DFT results

* Pt2CoPdNi4Si4 in I4mm, #107: DFT-PBEsol compression modulus 227 GPa
* MoTa2AlC3 in Cm: DFT (r2SCAN) a-axis lattice constant 5.366 Å, unit-cell parameter b 3.098 Å, cell parameter along the c axis 9.933 Å, density 10.65 g cm⁻³, mean nearest-neighbour distance 2.130 Å, average bond length from Ta to its 3 closest atoms 2.186 Å
* Ru2CoCuAl2 in P4/mmm: MACE-MPA-0 (machine-learned potential) formation enthalpy -0.25 eV atom⁻¹
* cadmium zinc sulfide (CdZn2S3) in R3m, #160, Vac_Zn^{0} defect (site 1 of 2), 24-atom host supercell, chemical potentials taken from the elemental phases: MACE-MPA-0 (machine-learned potential) energy of formation 3.40 eV
* La-Sc-Sn compound LaScSn6 in P4/mmm, #123, Vac_La^{0} defect, 32-atom supercell: DFT-PBEsol density of states N(E) averaged over approximately EF ± 0.4 eV 0.521 states/eV per atom
* tungsten dioxydichloride in Cc, #9, two-dimensional crystal, 1L nanosheet: rVV10 (remark: doubtful) directionally averaged hole effective mass (harmonic mean) 1.625 m_e
* magnesium vanadium oxide (MgV2O4) in I4_1/amd, #141, Al_Mg defect, site fraction 1/4: r2SCAN+D3(BJ)-ATM (remark: not the ground state) ΔE_sub -0.30 eV
* niobium vanadium antimonide (NbVSb4) in Cm, #8, Ti_Nb defect, site fraction 1/6: r2SCAN+SOC (remark: doubtful: it includes the strain energy of another functional's geometry) ΔE_sub -0.21 eV
* Ta-Nb-Ru compound TaNb2Ru5 in Pbam, #55, Zr_Ta defect, site fraction 1/4: r2SCAN+SOC density of states N(E) averaged over approximately EF ± 0.4 eV 0.537 states/eV per atom
* barium palladium telluride (BaPdTe) in I4_1md, #109: DFT-PBEsol calculated lowest direct bandgap 0.389 eV
* Hf-Ti-Cu compound HfTiCu3 in P4/nmm, #129, (100) slab, 9.5 Å thick film: DFT (r2SCAN) surface energy per unit area 2.22 J/m2
* calcium antimonide (Ca5Sb3) in P6_3/mcm, #193, Pb_Sb defect, site fraction 1/12: DFT (r2SCAN) a-axis lattice constant 9.087 Å, cell parameter along the c axis 6.981 Å, avg. dopant–NN distance (11 neighbors) 3.473 Å, change in average atomic volume 0.668 %